Calculated properties

Q: What does r2SCAN+rVV10 give for the etch step (*O)3Si(OH) + HF(g) + H2O(g) → (*O)3SiF + H2O(g) + H2O(g) (HF replacing OH, with H2O as the proton's relay) on amorphous SiO2 with an OH coverage of 4.1 nm⁻² (at a site where one Si atom starts bonded to O at 1.60, O at 1.63, O at 1.64, O at 1.64 Å, 1.45 nm² cell) (remark: one patch of a glass that a learned potential made; one site of one small amorphous model; the surface is metastable, as it has a lower form)?
A: The Si-F distance of the newly formed bond in the product is 1.58 Å.

Q: What does r2SCAN+rVV10 give for the etch step (*N)2(*NH)SiF + HF(g) + HF(g) → (*N)(*NH)SiF2 + *NH + HF(g) (HF breaking the Si-N back bond (to *N), with a second HF as the proton's relay) on β-Si3N4(0001) with 6.0 OH and 6.0 NH per nm² (1.50 nm² cell) (remark: the surface is metastable, as it has a lower form)?
A: The product Si-F bond length (new bond) is 1.60 Å and the product N-H bond length (new bond) is 1.02 Å.

Task: estimate the r2SCAN+rVV10 result for the etch step (*Si)2SiF2 + HF(g) + H2O(g) → (*Si)SiF3 + *SiH + H2O(g) (HF breaking the Si-Si back bond, with H2O as the proton's relay; once the site has reacted with 1 HF) on (2×1) Si0.5Ge0.5(100) with one hydrogen atom chemisorbed on each atom of the surface dimers (at the Si that starts bonded to F at 1.60, F at 1.61, Si at 2.34 and Si at 2.35 Å, whose 2.35 Å bond breaks, 1.22 nm² cell) (remark: one random arrangement of the alloy).
Answer: product Si-F bond length (new bond) 1.59 Å and product Si-H bond length (new bond) 1.49 Å

Task: estimate the r2SCAN+rVV10 result for the etch step (*Ge)2(*SiF)SiF + HF(g) → (*Ge)(*SiF)SiF2 + *GeH (HF breaking the Si-Ge back bond; Ge in place of two of the site's Si neighbours) on silicon (100) surface in the 2×1 reconstruction with one fluorine atom at each end of every dimer (1.18 nm² cell).
Answer: product Si-F bond length (new bond) 1.59 Å and product Ge-H bond length (new bond) 1.54 Å

Q: What does r2SCAN+rVV10 give for the etch step (*NH)2(*O)SiF + HF(g) + HF(g) → (*NH)(*O)SiF2 + *NH2 + HF(g) (HF breaking the Si-N back bond, with a second HF as the proton's relay) on a-Si2N2O with coverages of 1.7 nm⁻² for NH2, 3.4 nm⁻² for OH and 3.4 nm⁻² for NH (at the Si that starts bonded to F at 1.59, O at 1.64, N at 1.69 and N at 1.71 Å, whose 1.71 Å bond breaks, 1.18 nm² cell) (remark: its edge-sharing tetrahedra may be unusually reactive; one patch of a glass that a learned potential made; one site of one small amorphous model; the surface is metastable, as it has a lower form)?
A: The product Si-F bond length (new bond) is 1.58 Å and the product N-H bond length (new bond) is 1.01 Å.